Simulation summary

WNbS2TeSe [Pm] by OFR2 (remark: doubtful: it includes the strain energy of another functional's geometry) => enthalpy of mixing ΔH_mix from the R3m end members WNbS2Se2 and WNbS2Te2 -4.630 meV atom⁻¹
SrBi2O4 [C2/m], -1% [001] uniaxial strain by PET-MAD-S 1.6+D3(BJ) (machine-learned potential) => lowest zone-centre optic mode frequency (negative when imaginary) 36.06 cm^-1
Ca2PtAuN [P4/mmm] by r²SCAN => DOS within ~0.2 eV of EF 0.438 states/eV per atom, ħω_p (directional average) 4.537 eV, in-plane Drude plasma frequency 3.244 eV, c-axis Drude plasma frequency 6.381 eV, ρ0λ averaged over transport directions 15.37 10⁻¹⁶ Ω m², basal-plane resistivity scaling figure of merit (ρ0λ) 30.46 10⁻¹⁶ Ω m²
Ta2MoGa [P4/mmm] by SG4 => DOS within ~0.2 eV of EF 0.604 states/eV per atom
CdAl2O4 [P-42m] by GGA-PBEsol (remark: doubtful) => hole conductivity effective mass (directional harmonic mean) 4.527 m₀
ordered BaAl0.5Ga1.5O4 [P1] by HSE => hole conductivity effective mass (directional harmonic mean) 1.784 m₀, shear modulus (VRH average) 33.78 GPa, Young's modulus (Voigt–Reuss–Hill average) 88.43 GPa, max. Γ phonon freq. (computed cell) 867.9 cm^-1, enthalpy of mixing ΔH_mix from the Ama2 end members BaAl2O4 and BaGa2O4 2.522 meV atom⁻¹, Voigt-Reuss-Hill Poisson ratio ν_VRH 0.309
NiAuTe [F-43m] by WC => V/N 19 Å³/atom
SrLi2GeS2Se2 [C2], -2% biaxial strain in the (001) plane by GGA-PBEsol => static relative permittivity 10
BaScAuTe3 [Cmcm] by MACE-MPA-0 (machine-learned potential) => shear modulus (VRH average) 16.37 GPa, Young's modulus (Voigt–Reuss–Hill average) 42.66 GPa, Voigt-Reuss-Hill Poisson ratio ν_VRH 0.303, aggregate compressional wave velocity VP 2.901 km s⁻¹, vt (polycrystal) 1.542 km s⁻¹, Debye temperature from elastic constants 163.9 K
Li4CaN2 [R-3m] by GGA-PBEsol => DOS within ~0.2 eV of EF 0.426 states/eV per atom
In2Al4P3Sb3 [P3m1] by r2SCAN+D3(BJ)-ATM+SOC => calculated band gap 0.0 eV
cubic CaZrF6 by r²SCAN => lowest zone-centre optic mode frequency (negative when imaginary) 18.17 cm^-1
RuCuGa2 [Fm-3m] by GGA-PBEsol => V/N 13 Å³/atom
AlPS4 [I-4] by r²SCAN => ΔEf -0.7 eV per atom
ZrV3Ru4 [P4/mmm] by GGA-PBEsol => calculated band gap 0.0 eV
SrCaPbSnO6 [Pc] by MACE-MPA-0 (machine-learned potential) => vt (polycrystal) 3.066 km s⁻¹, Debye temperature from elastic constants 422.3 K